- ScSi in Cmcm, point defect V_{Si}: RPBE (remark: the same calculation in r2SCAN missed its lab check on diffusion in compounds) Em along c 0.60 eV, activation energy for diffusion along c (formation + migration), stoichiometric crystal at 300 °C 2.54 eV
- decomposition of surface-bound BH₂Cl to surface-bound BHCl and hydrogen adatom on Mo(111): rev-vdW-DF2 (remark: the barrier may be far too high, as the path may not begin at the reactant's lowest pose; a reactant or product has no intact minimum; further bonds break past the saddle) B–H distance in the transition state, breaking bond 1.70 Å, magnitude of the imaginary frequency at the transition state in the rigid-slab approximation 707 1/cm, Bader charge on the adsorbate in the transition state (net) -0.91 e, ZPE correction to Ea,fwd -0.09 eV
- orthorhombic Pca2₁ Hf₀.₅Zr₀.₅O₂, (001)-oriented film at -1% biaxial strain, single Hf₁₆Zr₁₆O₆₄ special quasirandom structure: PBEsol (remark: not checked against measurements) lattice constant a 5.190 Å, b lattice parameter 4.984 Å, c lattice parameter 5.090 Å
- densified amorphous SiO2, one Cl2 molecule, at one cell's bottleneck, in a ring of 9 Si and 9 O atoms, centred 1.81 Å from the nearest atom of the undisturbed glass, closest contact Cl to O 2.54 Å: rev-vdW-DF2 on r2SCAN+rVV10 geometries (remark: not checked against measurements; the glass is a bond-switching model; for the intact gas, which may also react with the glass) overall permeation barrier along the optimal minimum-energy path (MEP) through the glass, referenced to the isolated gas species 3.35 eV, diffusion barrier (highest point on the lowest-barrier path through the glass, relative to the lowest-energy site) 2.88 eV